Computed values

Cu2HgSiSTe2Se (Cm) (+3.6% shear strain between [001] and [010]) was studied in hybrid DFT (HSE06), where its calculated min. direct gap equals 1.125 eV, its strain energy E_s equals 2.745 meV per atom and its tangential stress equals 0.985 GPa.
CsCl-type ScZn was studied in rev-vdW-DF2, where its C44 equals 66.77 GPa, its Poisson's ratio from the Hill-averaged bulk and shear moduli equals 0.261, its polycrystalline longitudinal elastic wave velocity v_l equals 5.231 km/s, its v_t (polycrystal) equals 2.975 km/s and its Debye temperature (elastic) equals 372.2 K.
Within DFT (LDA), Sc3O (P63/mcm, hexagonal) (remark: doubtful: the average over energy may be far from the value at the Fermi level itself, and can even change the other way) is found to have a density of states N(E) averaged over approximately E_F ± 0.2 eV of 1.074 states/eV per atom.
Within hybrid DFT (HSE06), TiNiSi4 (P4/mmm, tetragonal) is found to have a calculated band gap E_g of 0.00 eV.
Within DFT (r2SCAN), La3Sb2S (P-3m1, trigonal) is found to have a calculated density of 6.010 g cm⁻³, a mean nearest-neighbour (NN) spacing of 3.143 Å, a unit-cell edge length a of 4.495 Å, a cell length c of 10.93 Å and a mean distance between the lanthanum site and the 6 closest atoms of 3.173 Å.
SrPdH6 (R-3m, rhombohedral) (uniaxial strain ∥ [0001]: -1.5%) was studied in DFT (r2SCAN), where its cell volume per atom equals 10.3 Å³/atom.
Within DFT (LDA), Sc4CuAg3 (Im-3m) is found to have a cell volume per atom of 18.0 Å³/atom.
Within DFT (r2SCAN), chalcopyrite AgAlS2 (I-42d, tetragonal) (pressure: 0.5 GPa) is found to have a unit-cell edge length a of 5.719 Å, a cell length c of 10.31 Å, a calculated density of 3.918 g cm⁻³, a mean nearest-neighbour (NN) spacing of 2.331 Å, a min. Al–1NN distance of 2.255 Å and a longest center-to-vertex distance in the Al coordination polyhedron of 2.255 Å. Experimentally, AgAlS2 (chalcopyrite, I-42d) at ambient pressure has a = 5.707, c = 10.28 Å (298 K) and a density of 3.94 g/cm³.
ordered CsSi0.5Ge0.5H3 (Pm, monoclinic) (in the Rb2SiGeH6 lattice) was studied in r2SCANh+SOC, where its calculated band gap E_g equals 2.64 eV.
3C-SiC (under +1.5% shear between [110] and [001]) was studied in r2SCAN+D4, where its static dielectric constant κ equals 9.8. In the lab, unstrained SiC (3C, F-43m) shows a static permittivity of 10.
In3BSbAs3 (Amm2) was studied in DFT-PBEsol, where its lowest ω_opt(Γ) (< 0 if imaginary) equals 34.81 cm⁻¹.
Within DFT-PBEsol, Cu2In (Cmcm, orthorhombic) (under biaxial strain of +1.5% in the (001) plane) (remark: without LO-TO splitting) is found to have an ω_max(Γ) of 228 cm⁻¹.
TaW3CN3 (Pmm2, orthorhombic) was studied in DFT (r2SCAN), where its electron-phonon coupling constant λ equals 0.803 and its electronic mean free path at T = 300 K equals 4.415 nm.
Co4N (Pm-3m, cubic) (uniaxial strain ∥ [111]: -1%) was studied in PET-OMat-S (machine-learned potential) (remark: without LO-TO splitting), where its ω_max(Γ) equals 630 cm⁻¹.
Within DFT (LDA), CuPbBi (F-43m, cubic) is found to have a density of states N(E) averaged over approximately E_F ± 0.2 eV of 0.343 states/eV per atom, an average Fermi velocity of 5.979 10⁵ m/s, a shear modulus (VRH average) of 15.80 GPa, a modulus of elasticity (Hill average) of 44.04 GPa, a C11 of 123.9 GPa and a C12 of 41.86 GPa.
Ti5Al2 (C2/m, monoclinic) (pressure: 6 GPa) was studied in EAM (force field) (remark: doubtful: it relaxed to a cell whose proportions differ from the given one's by over 8%), where its cell volume per atom equals 16.3 Å³/atom.
Within MACE-MPA-0 (machine-learned potential), ordered Ba0.5Ca0.5NiSi (P4mm, tetragonal) is found to have a shear modulus (VRH average) of 23.62 GPa, a modulus of elasticity (Hill average) of 57.65 GPa, a C11 of 106.3 GPa, a C12 of 5.14 GPa, a C13 of 21.57 GPa and a C33 of 33.97 GPa.
AuAsCO (P21/m, monoclinic) was studied in r2SCAN+D3(BJ), where its direction-averaged hole mass m_h (harmonic mean) equals 0.386 m₀, its shear modulus (VRH average) equals 6.16 GPa, its modulus of elasticity (Hill average) equals 16.02 GPa and its Poisson's ratio from the Hill-averaged bulk and shear moduli equals 0.300.
YMn2Al2C (P4/mmm, tetragonal) was studied in DFT-PBEsol, where its density of states N(E) averaged over approximately E_F ± 0.4 eV equals 0.540 states/eV per atom, its spin polarization around the Fermi energy equals -14.04 % and its largest local spin magnetic moment μ_spin equals 0.948 μ_B.
full-Heusler Co2MnGa (under biaxial strain of -1% in the (111) plane) was studied in hybrid DFT (HSE06), where its density of states N(E) averaged over approximately E_F ± 0.2 eV equals 0.302 states/eV per atom, its spin polarization around the Fermi energy equals -18.48 % and its largest local spin magnetic moment μ_spin equals 3.962 μ_B. In the lab, unstrained Co2MnGa (L21, Fm-3m) shows an ordered moment of 3 μB (for Mn).
Within mTASK, Pb2NH (P-3m1, trigonal) is found to have a density of states N(E) averaged over approximately E_F ± 0.2 eV of 0.104 states/eV per atom.
Cu2ZnSiSeSTe2 (Cm) was studied in MACE-MPA-0 (machine-learned potential), where its cell volume per atom equals 23.7 Å³/atom.
Within PET-OMAD-S+D3(BJ) (machine-learned potential), ordered Cd0.6Hg0.4S (R3m, rhombohedral) (remark: without LO-TO splitting) is found to have an ω_max(Γ) of 304 cm⁻¹.
Sc2InSbTe6 (Cm, monoclinic) was studied in SevenNet-0 (machine-learned potential) (remark: doubtful: it includes the strain energy of another functional's geometry), where its formation enthalpy equals -0.72 eV atom⁻¹.
ScPdSi (P-6m2) was studied in r2SCAN+rVV10, where its ρλ figure of merit for c-axis transport equals 12.23 10⁻¹⁶ Ω m².
Sc2AlF9 (P-3m1, trigonal) (under biaxial strain of -0.8% in the (0001) plane) was studied in hybrid DFT (HSE06), where its calculated min. direct gap equals 9.021 eV, its strain energy E_s equals 0.850 meV per atom and its average in-plane stress (tensile positive) equals -0.975 GPa.
Within optPBE-vdW, Ga5PN3Sb (Imm2) is found to have a formation enthalpy of -0.15 eV atom⁻¹.
Ca2MgPd2 (Immm, orthorhombic) was studied in SevenNet-0 (machine-learned potential), where its lowest ω_opt(Γ) (< 0 if imaginary) equals 92.59 cm⁻¹.
Within MACE-MPA-0 (machine-learned potential), Yb6NbO12 (R-3, rhombohedral) is found to have a formation enthalpy of -2.67 eV atom⁻¹.
Within SOGGA, Cu2HgPbTe4 (I-42m, tetragonal) is found to have a cell volume per atom of 29.9 Å³/atom.
Within DFT-PBEsol, TaNb2N (C2/m) is found to have a formation enthalpy of -0.71 eV atom⁻¹.
Within WC, ZrWO4 (Cmmm, orthorhombic) is found to have a density of states N(E) averaged over approximately E_F ± 0.2 eV of 0.766 states/eV per atom.